Calculations on a neutral Sn interstitial in monoclinic SnSi2Ge3 [Cc] (36 atoms per supercell, pure elements as reference) with PET-OMAD-S (machine-learned potential) yield an E_f of 3.25 eV.
With HSE06, we obtain for a neutral Ta-on-As antisite (5-fold site) in monoclinic TaAs2 [C2/m] (36-atom cell, As-rich growth conditions) (remark: doubtful: it includes the strain energy of another functional's geometry) an E_f of 5.22 eV.
With SCAN+rVV10, we obtain for a neutral In interstitial in monoclinic In3Al2NP4 [Cm] (30 atoms per supercell, pure elements as reference) (remark: doubtful: it includes the strain energy of another functional's geometry) an E_f of 3.30 eV.
Calculations on a neutral Ba-on-La antisite (next to 12 La) in BaLa4 [I4/mmm] (25-atom cell, La-rich) with PBEsol yield an E_f of 0.27 eV.
Calculations on a neutral In-on-Ta antisite (site 2 of 2) in monoclinic Ta3In2Se6 [C2] (33 atoms per supercell, pure elements as reference) with BEEF-vdW (remark: doubtful: it includes the strain energy of another functional's geometry) yield an E_f of 3.01 eV.
Calculations on a neutral vacancy on the Sr sublattice in rhombohedral SrY2Al9 [R-3m] (48 atoms per supercell, pure elements as reference) with PBEsol yield an E_f of 2.09 eV.
Calculations on a neutral vacancy on the Se sublattice in orthorhombic BaAu2SiSe4 [I222] (32 atoms per supercell, pure elements as reference) with WC (remark: doubtful: it includes the strain energy of another functional's geometry) yield an E_f of 1.48 eV.
With rMS-RPBEl, we obtain for a neutral Ga vacancy (site 3 of 7) in Ga7P4AsSb2 [Cm] (28-atom cell, from the pure elements) (remark: doubtful: it includes the strain energy of another functional's geometry) an E_f of 2.76 eV.